formula	space group	system	functional	remark	²⁷Al isotropic hyperfine coupling constant [MHz]	²⁷Al anisotropic hyperfine constant b (A∥ = a + 2b) [MHz]
alpha-Al2O3	R-3c	Mn on Al's site, charge -1, spin 5/2, about C3 symmetry, nucleus: Al with 6 O at 1.90 to 1.93 Å, 2.76 Å from the atom with the most spin	DD-PBE0 on HSE06 geometries	the isotropic part lacks core polarization	-0.69	0.87
wurtzite AlN	-	Be–Ge defect pair (BeAl–GeAl), charge +1, spin 1/2, about C1 symmetry, nucleus: Al with 4 N at 1.87 to 1.90 Å, 1.89 Å from the atom with the most spin	DD-PBE0 on HSE06 geometries	the isotropic part lacks core polarization	-26.9	1.02